Crystal  Symmetry  Method  Formation energy from the elements [eV per atom]
orthorhombic Y$_2$MnB$_2$C$_2$  Ibam, No. 72  DFT-PBE  -0.1
tetragonal NiAu$_3$In  I4mm, No. 107  DFT (r2SCAN)  0.0
trigonal Ti$_3$NbSe$_3$Te$_5$  P3m1, No. 156  r2SCAN+rVV10  -0.8
Hg2Sn2P3Sb  #5  DFT (r2SCAN)  0.0